According to HSE06, PdCd (space group P4/mmm) has a theoretical electronic band gap of 0.00 eV.
According to HSE06, CaY2O4 (space group I-42d) has a theoretical electronic band gap of 6.06 eV.
According to r²SCAN, SrGa2GeN4 (space group P3_1) has a theoretical electronic band gap of 1.81 eV.
According to HSE06, Bi8IrO15 (space group P1) has a theoretical electronic band gap of 1.23 eV.
According to HSE06, Na2BeS2 (space group Ibam) has a theoretical electronic band gap of 4.73 eV.
According to r²SCAN+rVV10, Lu2SnO4 (space group C2/c) has a theoretical electronic band gap of 1.80 eV.
According to r²SCAN, C15 ScCo2 has a theoretical electronic band gap of 0.00 eV. As measured, it has a band gap of 0 eV (MgCu2 type, a metal, no gap).
At the HSE06 level, Ba4IrO6(O2) (space group C2/m) shows a theoretical electronic band gap of 1.99 eV.
At the r²SCAN level, CrAgIn8 (space group Cmcm) shows a theoretical electronic band gap of 0.00 eV.
According to r²SCAN+rVV10, Zn2GaAlSb2Se2 (space group P2_1) has a theoretical electronic band gap of 1.54 eV.
According to HSE06, LaCo2AlO5 (space group P21) has a theoretical electronic band gap of 3.48 eV.
According to r²SCAN+rVV10, CoTaS4 (space group Cm) has a theoretical electronic band gap of 0.33 eV.
According to HSE06, Rh2O3 (space group Immm) has a theoretical electronic band gap of 0.92 eV. When Rh2O3 (Rh2O3-I, corundum, R-3c) is measured, the optical gap is 1.22 eV (indirect, weak transition near 830 nm, reflectance).
According to HSE06, SbS2F6 (space group P-1) has a theoretical electronic band gap of 3.26 eV.
At the HSE06 level, ScV2O6 (space group Cm) shows a theoretical electronic band gap of 2.10 eV.
At the r²SCAN level, Fe2W2O9 (space group P2_1/m) shows a theoretical electronic band gap of 1.57 eV.
At the HSE06 with spin-orbit coupling level, Cs3BaSrAu4Bi (space group R3m) shows a theoretical electronic band gap of 0.00 eV.
At the r²SCAN level, NiMo6S8 (space group P-1) shows a theoretical electronic band gap of 0.00 eV.
According to r²SCAN, FeCoAl4 (space group F222) has a theoretical electronic band gap of 0.00 eV.
According to r²SCAN+U, AgCo(SeO3)2 (space group R3) has a theoretical electronic band gap of 1.69 eV.
At the r²SCAN level, SrMgFe2 (space group Cmmm) shows a theoretical electronic band gap of 0.00 eV.
At the HSE06 level, Ba3Tc2O7 (space group I4/mmm) shows a theoretical electronic band gap of 2.87 eV.
At the r²SCAN level, γ-P3N5 (space group Imm2) shows a theoretical electronic band gap of 3.22 eV. Experimentally, P3N5 (amorphous) has an optical gap of 5.1 eV (film, approximate value).
According to r²SCAN, CaCO3 (space group Cmcm) has a theoretical electronic band gap of 4.70 eV.
At the HSE06 level, Sr2Fe3PoO6 (space group P4_2/mmc) shows a theoretical electronic band gap of 1.94 eV.
According to HSE06, Li2MnSiO4 (space group Pc) has a theoretical electronic band gap of 4.79 eV.
At the r²SCAN+rVV10 level, HgAuTe2 (space group P2_1/c) shows a theoretical electronic band gap of 0.00 eV.
According to HSE06, KMgH3 (space group Pm-3m) has a theoretical electronic band gap of 3.56 eV.
According to r²SCAN+U+rVV10, W2MoO7 (space group P-1) has a theoretical electronic band gap of 0.64 eV.
According to r²SCAN+rVV10, LiHgIn3Bi4 (space group P-43m) has a theoretical electronic band gap of 0.00 eV.
At the r²SCAN level, Li2Ti3Sb2Te2 (space group P-3m1) shows a theoretical electronic band gap of 0.00 eV.
At the r²SCAN level, NbV2Si (space group P42/mmc) shows a theoretical electronic band gap of 0.00 eV.